Calculated properties

We ran HSE06 ΔSCF on r²SCAN geometries on an In atom (with a share of the trapped electrons; neighbours O at 2.24, 2.25, 2.29, 2.31 and 2.61 Å; nearest metal Ga at 3.15 Å; 1.74 Å from the defect) at an O vacancy (charge 0; the missing O was bonded to 3 In and 1 Ga; nearest metals In at 1.7 Å, In at 2.0 Å, In at 2.4 Å, Ga at 2.4 Å and Ga at 3.4 Å) in amorphous In-Ga mixed oxide with a molar In-to-Ga ratio of 1:1 (remark: not checked against measurements; a learned potential made the glass) and found that its In 3d XPS binding energy shift vs. the mean over In atoms in the defect-free film is -0.72 eV.
We ran r²SCAN ΔSCF on an In atom (with a share of the trapped electrons; neighbours O at 2.03, 2.13, 2.13, 2.30 and 2.40 Å; nearest metal In at 2.90 Å; 2.17 Å from the defect) at an O vacancy (charge 0; the missing O was bonded to 4 In; nearest metals In at 2.0 Å, In at 2.1 Å, In at 2.2 Å, In at 2.6 Å and Ga at 3.5 Å) in In-Ga-Zn oxide (amorphous, 3:1:2 metal atomic ratio) (remark: not checked against measurements; a learned potential made the glass; includes a lasting rearrangement of the glass) and found that its In 3d XPS binding energy shift vs. the mean over In atoms in the defect-free film is -0.41 eV.
When an In atom (with a share of the trapped electrons; neighbours O at 2.13, 2.19, 2.21 and 2.24 Å; nearest metal In at 2.87 Å; 4.19 Å from the defect) at interstitial H (charge -1; as a hydroxyl; nearest metals In at 2.5 Å, In at 2.5 Å, Zn at 2.5 Å, In at 2.8 Å and In at 3.0 Å) in amorphous In-Ga-Zn oxide (In:Ga:Zn = 4:1:1) is calculated with LAK ΔSCF on r²SCAN geometries (remark: not checked against measurements; a learned potential made the glass; metals trap two of the electrons, and in HSE06 such forms are almost never as stable as charge +1; includes a lasting rearrangement of the glass; without the cell's charged background, about 0.2 eV higher per unit of positive charge), the In 3d XPS binding energy shift vs. the mean over In atoms in the defect-free film is -0.07 eV.
When an In atom (with a share of the trapped electrons; neighbours O at 2.10, 2.19, 2.25 and 2.30 Å; nearest metal Ga at 2.67 Å; 1.52 Å from the defect) at an O vacancy with one H 3.5 Å away (charge -1; as H on metal; the missing O was bonded to 1 In and 2 Ga; the metals nearest to the vacant site are In at 1.5 Å, Ga at 1.7 Å, In at 2.6 Å, Ga at 2.9 Å and Ga at 3.2 Å) in amorphous In-Ga-Zn oxide (In:Ga:Zn = 1:2:1) is calculated with r²SCAN ΔSCF (remark: not checked against measurements; a learned potential made the glass; metals trap two of the electrons, and in HSE06 such forms are almost never as stable as charge +1; without the cell's charged background, about 0.2 eV higher per unit of positive charge), the In 3d XPS binding energy shift vs. the mean over In atoms in the defect-free film is -0.82 eV.
When an In atom (neighbours O at 2.07, 2.09, 2.14 and 2.27 Å; H at 1.98 Å; nearest metal Zn at 3.17 Å; 1.98 Å from the defect) at an O vacancy with one H 2.6 Å away (charge -1; as H on metal; the missing O was bonded to 2 In and 1 Zn; the metals nearest to the vacant site are In at 1.5 Å, In at 1.9 Å, Zn at 3.3 Å, Zn at 3.4 Å and Zn at 3.5 Å) in InGaZnO4 (amorphous, low density, 5.53 g/cm³) is calculated with LAK ΔSCF on r²SCAN geometries (remark: not checked against measurements; a learned potential made the glass; the structure isn't a minimum in HSE06; metals trap two of the electrons, and in HSE06 such forms are almost never as stable as charge +1; without the cell's charged background, about 0.2 eV higher per unit of positive charge), the In 3d XPS binding energy shift vs. the mean over In atoms in the defect-free film is 0.07 eV.
When an In–H defect pair (In_{Ga}–H_{i}) in wurtzite gallium nitride (P63mc) (charge -1, atom: In with 1 H at 1.93 Å and 4 N at 2.14 to 2.15 Å, part of the defect) is calculated with r²SCAN ΔSCF (remark: such values missed their lab check, which had only other elements), the In 3d binding energy minus that of indium substituting for gallium in charge state 0 is -0.79 eV, the In 3d initial-state CLS vs. In_Ga (q = 0) is -0.75 eV and the final-state component of the In 3d CLS (vs. In_Ga with q = 0) is -0.04 eV.
When the nearest metal to an H on metal at an O vacancy holding one H (charge +1) in amorphous In-Ga-Zn oxide (In:Ga:Zn = 2:1:3) is calculated with HSE06 ΔSCF on r²SCAN geometries (remark: not checked against measurements; a learned potential made the glass; without the cell's charged background, about 0.2 eV higher per unit of positive charge; some sites include a lasting rearrangement of the glass), the In 3d BE shift vs. the defect-free film's In mean (average of 7 In sites) is 0.19 eV, the minimum In 3d core-level binding-energy shift over 7 In sites (relative to the In mean in the defect-free film) is -0.25 eV, the XPS binding-energy shift of In 3d from the indium average in the defect-free film (highest value among 7 sites where the probed atom is In) is 0.58 eV, the chemical shift of the In 3d binding energy with respect to its average in the defect-free film, averaged over the 4 In atoms bound to 4 O and 1 H is 0.30 eV, the chemical shift of the In 3d binding energy with respect to its average in the defect-free film, averaged over the 3 In atoms bound to 5 O and 1 H is 0.05 eV and the Zn 2p BE shift vs. the defect-free film's Zn mean (average of 10 Zn sites) is 0.32 eV.
When an In atom (with a share of the trapped electrons; neighbours O at 2.14, 2.29, 2.37 and 2.49 Å; H at 2.03 Å; nearest metal Ga at 2.77 Å; 1.65 Å from the defect) at an O vacancy holding one H (charge -1; as H on metal; the missing O was bonded to 1 In and 2 Ga; nearest metals In at 1.7 Å, Ga at 1.9 Å, Ga at 2.4 Å, In at 3.2 Å and Ga at 3.4 Å) in amorphous In-Ga mixed oxide with a molar In-to-Ga ratio of 2:1 is calculated with HSE06 ΔSCF on r²SCAN geometries (remark: not checked against measurements; a learned potential made the glass; it may ionize in a larger cell; metals trap two of the electrons, and in HSE06 such forms are almost never as stable as charge +1; without the cell's charged background, about 0.2 eV higher per unit of positive charge), the In 3d XPS binding energy shift vs. the mean over In atoms in the defect-free film is -0.34 eV.
When an In atom (with a share of the trapped electrons; neighbours O at 2.11, 2.18, 2.24, 2.33 and 2.38 Å; nearest metal Ga at 2.65 Å; 1.95 Å from the defect) at an O vacancy with one H 2.9 Å away (charge -1; as H on metal; the missing O was bonded to 2 In, 1 Ga and 1 Zn; the metals nearest to the vacant site are Ga at 1.6 Å, In at 1.9 Å, Zn at 2.3 Å, In at 2.3 Å and Zn at 3.0 Å) in amorphous In-Ga-Zn oxide (In:Ga:Zn = 2:1:1) is calculated with LAK ΔSCF on r²SCAN geometries (remark: not checked against measurements; a learned potential made the glass; it may ionize in a larger cell; metals trap two of the electrons, and in HSE06 such forms are almost never as stable as charge +1; without the cell's charged background, about 0.2 eV higher per unit of positive charge), the In 3d XPS binding energy shift vs. the mean over In atoms in the defect-free film is -0.70 eV.
When an In atom (neighbours O at 2.11, 2.13, 2.20, 2.30 and 2.38 Å; H at 1.81 Å; nearest metal In at 3.22 Å; 1.81 Å from the defect) at an O vacancy holding two H (charge 0; as two H on metals; the missing O was bonded to 4 In; nearest metals In at 2.2 Å, In at 2.2 Å, In at 2.2 Å, In at 2.4 Å and In at 3.7 Å) in amorphous In-Ga mixed oxide with a molar In-to-Ga ratio of 3:1 is calculated with HSE06 ΔSCF on r²SCAN geometries (remark: not checked against measurements; a learned potential made the glass), the In 3d XPS binding energy shift vs. the mean over In atoms in the defect-free film is 0.07 eV.
We ran r²SCAN ΔSCF on an In atom (with a share of the trapped electrons; neighbours O at 2.08, 2.09 and 2.17 Å; nearest metal In at 3.04 Å; 1.5 Å from the defect) at an O vacancy (charge 0; the missing O was bonded to 2 In and 2 Zn; nearest metals In at 1.5 Å, In at 2.0 Å, Zn at 2.5 Å, Zn at 2.9 Å and Zn at 3.0 Å) in amorphous In-Zn mixed oxide with a molar In-to-Zn ratio of 1:3 (remark: not checked against measurements; a learned potential made the glass; includes a lasting rearrangement of the glass) and found that its In 3d XPS binding energy shift vs. the mean over In atoms in the defect-free film is -0.59 eV.
When an In atom (with a share of the trapped electrons; neighbours O at 2.18, 2.19, 2.20 and 2.46 Å; nearest metal Zn at 2.54 Å; 3.93 Å from the defect) at interstitial H (charge -1; as a hydroxyl; nearest metals Zn at 2.3 Å, Zn at 2.5 Å, In at 2.6 Å, In at 2.6 Å and In at 2.8 Å) in amorphous In-Zn mixed oxide with a molar In-to-Zn ratio of 1:2 is calculated with HSE06 ΔSCF on r²SCAN geometries (remark: not checked against measurements; a learned potential made the glass; it may ionize in a larger cell; metals trap two of the electrons, and in HSE06 such forms are almost never as stable as charge +1; includes a lasting rearrangement of the glass; without the cell's charged background, about 0.2 eV higher per unit of positive charge), the In 3d XPS binding energy shift vs. the mean over In atoms in the defect-free film is -0.87 eV.
We ran r²SCAN ΔSCF on an In atom (neighbours O at 2.05, 2.05, 2.06 and 2.18 Å; nearest metal In at 3.16 Å; 2.43 Å from the defect) at an O vacancy (charge +2; the missing O was bonded to 4 In; nearest metals In at 2.4 Å, In at 2.4 Å, In at 2.5 Å, In at 2.6 Å and Zn at 3.7 Å) in amorphous In-Zn mixed oxide with a molar In-to-Zn ratio of 5:1 (remark: not checked against measurements; a learned potential made the glass; without the cell's charged background, about 0.2 eV higher per unit of positive charge) and found that its In 3d XPS binding energy shift vs. the mean over In atoms in the defect-free film is 0.75 eV.
When an In atom (neighbours O at 2.01, 2.06, 2.08, 2.16 and 2.58 Å; nearest metal Zn at 2.79 Å) in amorphous In-Ga-Zn oxide (In:Ga:Zn = 2:3:1) (defect-free, quenched sample 8) is calculated with LAK ΔSCF on r²SCAN geometries (remark: not checked against measurements; a learned potential made the glass), the In 3d XPS binding energy shift vs. the mean over In atoms in the defect-free film is -0.08 eV.
When an In atom (neighbours O at 2.08, 2.11, 2.14 and 2.33 Å; H at 1.81 Å; nearest metal In at 3.28 Å; 1.81 Å from the defect) at an O vacancy holding two H (charge 0; as two H on metals; the missing O was bonded to 4 In; nearest metals In at 2.0 Å, In at 2.2 Å, In at 2.3 Å, In at 2.4 Å and In at 3.3 Å) in a-In2O3 is calculated with LAK ΔSCF on r²SCAN geometries (remark: not checked against measurements; a learned potential made the glass), the In 3d XPS binding energy shift vs. the mean over In atoms in the defect-free film is -0.16 eV.
We ran LAK ΔSCF on r²SCAN geometries on an In atom (with a share of the trapped electrons; neighbours O at 2.19, 2.20, 2.40 and 2.43 Å; nearest metal Zn at 2.85 Å; 1.94 Å from the defect) at an O vacancy (charge 0; the missing O was bonded to 1 In and 3 Zn; nearest metals Zn at 1.5 Å, In at 1.9 Å, Zn at 2.3 Å, Zn at 2.5 Å and Zn at 3.7 Å) in In-Ga-Zn oxide (amorphous, 2:1:2 metal atomic ratio) (remark: not checked against measurements; a learned potential made the glass) and found that its In 3d XPS binding energy shift vs. the mean over In atoms in the defect-free film is -0.10 eV.
When an In atom (neighbours O at 2.06, 2.08, 2.12, 2.15 and 2.49 Å; nearest metal In at 3.17 Å; 3.2 Å from the defect) at interstitial H (charge +1; as a hydroxyl; nearest metals In at 2.5 Å, In at 2.6 Å, In at 2.6 Å, In at 2.7 Å and In at 3.2 Å) in In-Ga-Zn oxide (amorphous, 10:1:1 metal atomic ratio) is calculated with r²SCAN ΔSCF (remark: not checked against measurements; a learned potential made the glass; without the cell's charged background, about 0.2 eV higher per unit of positive charge), the In 3d XPS binding energy shift vs. the mean over In atoms in the defect-free film is 0.28 eV.
We ran HSE06 ΔSCF on r²SCAN geometries on an In atom (with a share of the trapped electrons; neighbours O at 2.13, 2.18, 2.24 and 2.39 Å; nearest metal Ga at 2.73 Å; 1.68 Å from the defect) at an O vacancy (charge 0; the missing O was bonded to 2 In and 1 Ga; nearest metals Ga at 1.5 Å, In at 1.7 Å, In at 2.2 Å, Ga at 3.3 Å and Ga at 3.5 Å) in In-Ga-Zn oxide (amorphous, 1:1:2 metal atomic ratio) (remark: not checked against measurements; a learned potential made the glass) and found that its In 3d XPS binding energy shift vs. the mean over In atoms in the defect-free film is -0.33 eV.
We ran r²SCAN ΔSCF on an In atom (neighbours O at 2.11, 2.15, 2.18, 2.21 and 2.36 Å; H at 1.84 Å; nearest metal Ga at 3.14 Å; 1.84 Å from the defect) at an O vacancy with one H 3.6 Å away (charge -1; as H on metal; the missing O was bonded to 3 In; the metals nearest to the vacant site are Ga at 1.7 Å, In at 1.7 Å, In at 2.3 Å, In at 3.1 Å and In at 3.1 Å) in amorphous In-Ga-Zn oxide (In:Ga:Zn = 3:1:1) (remark: not checked against measurements; a learned potential made the glass; it may ionize in a larger cell; metals trap two of the electrons, and in HSE06 such forms are almost never as stable as charge +1; without the cell's charged background, about 0.2 eV higher per unit of positive charge) and found that its In 3d XPS binding energy shift vs. the mean over In atoms in the defect-free film is -0.07 eV.
We ran HSE06 ΔSCF on r²SCAN geometries on an In atom (with a share of the trapped electrons; neighbours O at 2.12, 2.19 and 2.28 Å; H at 2.18 Å; nearest metal In at 2.87 Å; 2.06 Å from the defect) at an O vacancy holding one H (charge -1; as H on metal; the missing O was bonded to 1 In and 2 Ga; nearest metals Ga at 1.8 Å, In at 2.1 Å, Ga at 2.4 Å, In at 3.0 Å and Ga at 3.6 Å) in amorphous In-Ga oxide (In:Ga = 1:2) (remark: not checked against measurements; a learned potential made the glass; it may ionize in a larger cell; metals trap two of the electrons, and in HSE06 such forms are almost never as stable as charge +1; without the cell's charged background, about 0.2 eV higher per unit of positive charge) and found that its In 3d XPS binding energy shift vs. the mean over In atoms in the defect-free film is -0.75 eV.
We ran r²SCAN ΔSCF on an In atom (with a share of the trapped electrons; neighbours O at 2.18, 2.19, 2.20 and 2.30 Å; nearest metal In at 3.03 Å; 1.41 Å from the defect) at an O vacancy with one H 3.4 Å away (charge -1; as H on metal; the missing O was bonded to 1 In, 1 Ga and 2 Zn; the metals nearest to the vacant site are In at 1.4 Å, In at 2.1 Å, In at 2.1 Å, Zn at 3.0 Å and Ga at 3.4 Å) in In-Ga-Zn oxide (amorphous, 4:2:3 metal atomic ratio) (remark: not checked against measurements; a learned potential made the glass; metals trap two of the electrons, and in HSE06 such forms are almost never as stable as charge +1; without the cell's charged background, about 0.2 eV higher per unit of positive charge) and found that its In 3d XPS binding energy shift vs. the mean over In atoms in the defect-free film is -0.42 eV.
When a metal with a share of the trapped electrons at interstitial H (charge -1; with two electrons trapped on metals) in In-Ga-Zn oxide (amorphous, 5:1:6 metal atomic ratio) is calculated with HSE06 ΔSCF on r²SCAN geometries (remark: not checked against measurements; a learned potential made the glass; without the cell's charged background, about 0.2 eV higher per unit of positive charge; most sites may ionize in a larger cell; some sites aren't minima in HSE06; most sites include a lasting rearrangement of the glass; most sites are probably less stable than at charge +1), the In 3d BE shift vs. the defect-free film's In mean (average of 34 In sites) is -0.49 eV, the minimum In 3d core-level binding-energy shift over 34 In sites (relative to the In mean in the defect-free film) is -0.94 eV, the XPS binding-energy shift of In 3d from the indium average in the defect-free film (highest value among 34 sites where the probed atom is In) is -0.12 eV, the average In 3d chemical shift for indium bonded to 3 O (13 sites, relative to the mean indium binding energy in the defect-free film) is -0.47 eV, the average In 3d chemical shift for indium bonded to 4 O (15 sites, relative to the mean indium binding energy in the defect-free film) is -0.46 eV and the average In 3d chemical shift for indium bonded to 5 O (6 sites, relative to the mean indium binding energy in the defect-free film) is -0.61 eV.
We ran r²SCAN ΔSCF on an In atom (neighbours O at 2.11, 2.15, 2.26 and 2.28 Å; H at 1.76 Å; nearest metal Zn at 3.00 Å; 1.76 Å from the defect) at an O vacancy with one H 4.2 Å away (charge +1; as H on metal; the missing O was bonded to 3 In and 1 Zn; the metals nearest to the vacant site are In at 2.0 Å, In at 2.3 Å, In at 2.5 Å, Zn at 2.6 Å and Zn at 2.6 Å) in amorphous In-Zn oxide (In:Zn = 1:1) (remark: not checked against measurements; a learned potential made the glass; without the cell's charged background, about 0.2 eV higher per unit of positive charge) and found that its In 3d XPS binding energy shift vs. the mean over In atoms in the defect-free film is 0.02 eV.
When an In atom (bonded to 4 O at 2.02 to 2.14 Å and 1 F at 2.10 Å; bonded to the added F; 2.7 Å into the amorphous InGaZn4O7 from the interface) at an O vacancy with added F (charge +1; 1.0 Å into the amorphous InGaZn4O7 from the interface) in a stack of amorphous Al2O3 on amorphous InGaZn4O7 is calculated with PBEsol ΔSCF on HSE06 geometries (remark: atoms' shifts narrowly missed their lab check; one small model of the interface; includes a wider rearrangement of the stack), the In 3d core-level shift relative to the same atom in the defect-free structure is 0.35 eV, the initial-state In 3d binding energy shift relative to the same atom in the defect-free structure is 0.35 eV and the ΔE_B^final(In 3d), screening term only, vs. the same atom without the defect is 0.00 eV.
When a random atom in In-Ga-Zn oxide (amorphous, 3:2:1 metal atomic ratio) (defects: none) is calculated with HSE06 ΔSCF on r²SCAN geometries (remark: not checked against measurements; a learned potential made the glass), the In 3d BE shift vs. the defect-free film's In mean (average of 16 sites) is 0.05 eV, the In 3d BE shift vs. the defect-free film's In mean (lowest of 16 sites) is -0.52 eV, the In 3d core-level shift (CLS) from the mean In 3d BE of the defect-free film, maximum across 16 sites is 0.49 eV, the site-to-site variation (1σ) in the In 3d core-level shift across 16 sites is 0.25 eV, the average In 3d chemical shift for indium bonded to 5 O (7 sites, relative to the mean indium binding energy in the defect-free film) is 0.17 eV and the average In 3d chemical shift for indium bonded to 6 O (8 sites, relative to the mean indium binding energy in the defect-free film) is -0.08 eV.
When an In atom (bonded to 5 O at 2.05 to 2.21 Å; 5.7 Å from the defect's centre; 3.4 Å into the amorphous InGaZnO4 from the interface) at an O vacancy with added H (charge +3; 0.6 Å into the amorphous InGaZnO4 from the interface) in a stack of a-SiO2/a-InGaZnO4 stack (model 2) is calculated with PBEsol ΔSCF on HSE06 geometries (remark: atoms' shifts narrowly missed their lab check; one small model of the interface; includes a wider rearrangement of the stack; atoms move off their sites; the passivant doesn't stay bonded at the defect), the In 3d chemical shift from the average binding energy in the bulk-like region of the amorphous InGaZnO4 in the absence of the defect is 0.68 eV, the ΔE_init(In 3d) relative to the mean binding energy inside defect-free a-InGaZnO4 is 0.71 eV and the final-state relaxation component of the indium 3d photoemission shift from the average line inside the amorphous InGaZnO4 before the defect is introduced is -0.03 eV.
When an In atom (neighbours O at 2.11, 2.16, 2.17, 2.17 and 2.30 Å; H at 1.82 Å; nearest metal Zn at 3.16 Å; 1.82 Å from the defect) at interstitial H (charge -1; as H on metal; nearest metals In at 1.8 Å, Zn at 1.9 Å, Zn at 2.5 Å, Zn at 3.0 Å and Zn at 3.0 Å) in In-Ga-Zn oxide (amorphous, 1:3:6 metal atomic ratio) is calculated with LAK ΔSCF on r²SCAN geometries (remark: not checked against measurements; a learned potential made the glass; usually not the lowest form at this charge; without the cell's charged background, about 0.2 eV higher per unit of positive charge), the In 3d XPS binding energy shift vs. the mean over In atoms in the defect-free film is -0.69 eV.
We ran HSE06 ΔSCF on r²SCAN geometries on O on P's site next to P on In's site in zinc-blende InP (F-43m) (charge +3, atom: In with 3 P at 2.50 to 2.51 Å, 2.9 Å from the defect) (remark: such values missed their lab check, which had only other elements; one k-point can split like atoms by about 0.3 eV) and found that its In 3d core-level shift (CLS) referenced to the ideal bulk crystal is 1.26 eV.
When an In atom (neighbours O at 2.05, 2.18, 2.19, 2.24 and 2.56 Å; H at 1.79 Å; nearest metal Zn at 3.02 Å; 1.79 Å from the defect) at an O vacancy holding two H (charge 0; as two H on metals; the missing O was bonded to 4 In; nearest metals In at 1.9 Å, In at 2.1 Å, In at 2.4 Å, In at 2.6 Å and In at 3.4 Å) in amorphous In-Zn mixed oxide with a molar In-to-Zn ratio of 2:1 is calculated with HSE06 ΔSCF on r²SCAN geometries (remark: not checked against measurements; a learned potential made the glass), the In 3d XPS binding energy shift vs. the mean over In atoms in the defect-free film is -0.13 eV.
When an In atom (bonded to 5 O at 2.00 to 2.28 Å; 3.6 Å from the defect's centre; 2.9 Å into the amorphous In3GaZn2O8 from the interface) at N on O's site with added H (charge +5; spin moment 1 μB; 1.8 Å into the amorphous In3GaZn2O8 from the interface) in a stack of amorphous HfO2 on amorphous In3GaZn2O8 is calculated with r²SCAN ΔSCF on HSE06 geometries (remark: atoms' shifts narrowly missed their lab check; one small model of the interface; the mean of any spin-split line; includes a wider rearrangement of the stack; atoms move off their sites), the In 3d chemical shift from the average binding energy in the bulk-like region of the amorphous In3GaZn2O8 in the absence of the defect is 0.66 eV.
We ran HSE06 ΔSCF on an In atom (bonded to 5 O at 2.12 to 2.31 Å; 2.9 Å from the defect's centre; 3.5 Å into the amorphous In2O3 from the interface) at an O vacancy with 2 N in place of 2 O beside it (charge +6; 0.7 Å into the amorphous In2O3 from the interface) in a stack of a-HfO2/a-In2O3 stack (remark: atoms' shifts narrowly missed their lab check; one small model of the interface; includes a wider rearrangement of the stack; an unsure alignment; atoms move off their sites; the defect has rebonded away from its first site) and found that its In 3d core-level shift relative to the same atom in the defect-free structure is 1.39 eV.
When an In atom (with a share of the trapped electrons; neighbours O at 2.15, 2.17, 2.19 and 2.44 Å; H at 1.89 Å; nearest metal Ga at 2.66 Å; 1.74 Å from the defect) at an O vacancy holding one H (charge -1; as H on metal; the missing O was bonded to 1 In and 2 Ga; nearest metals Ga at 1.6 Å, In at 1.7 Å, Ga at 2.2 Å, Ga at 3.3 Å and In at 3.4 Å) in amorphous In-Ga mixed oxide with a molar In-to-Ga ratio of 1:5 is calculated with LAK ΔSCF on r²SCAN geometries (remark: not checked against measurements; a learned potential made the glass; metals trap two of the electrons, and in HSE06 such forms are almost never as stable as charge +1; includes a lasting rearrangement of the glass; without the cell's charged background, about 0.2 eV higher per unit of positive charge), the In 3d XPS binding energy shift vs. the mean over In atoms in the defect-free film is -0.59 eV.